Simulation summary

ZrTiZn4 [No. 216] by HSE06 hybrid DFT -> average DOS within approximately ±0.2 eV of the Fermi level 0.281 states/eV per atom, spin polarisation in the vicinity of the Fermi level 1.10 %, largest single-site spin moment (m_max) 1.630 μ_B
V3Nb3Pt2 [No. 155] by SevenNet-0 (machine-learned potential) -> G_Hill 35.62 GPa, Hill-averaged Young's modulus 100.9 GPa, second-order elastic constant C11 251.9 GPa, second-order elastic constant C12 181.4 GPa, second-order elastic constant C13 177.0 GPa, second-order elastic constant C33 235.9 GPa